At the r2SCAN+SOC level, Re substituting for Si in Y5Si3 [P63/mcm] (1 in 12) (remark: doubtful: it includes the strain energy of another functional's geometry) shows a substitution energy E_sub of 3.0 eV.
At the PBEsol+D3 level, Al2In3As4Sb (010) [Imm2, No. 44] (4.3 Å thick film) (remark: doubtful: it includes the strain energy of another functional's geometry) shows a surface formation energy of 0.7 J/m2.
According to rev-vdW-DF2, neutral niobium on the molybdenum site (NbMo) in MoWNbS6 [P3m1, No. 156] (36 atoms per supercell) has an average DOS within approximately ±0.4 eV of the Fermi level of 0.348 states/eV per atom.
At the MGGAC level, a two-dimensional (2D) nanosheet of HfS2 (hafnium disulfide) [R-3m, No. 166] (2 monolayers) shows an average electron effective mass of 0.47 m₀.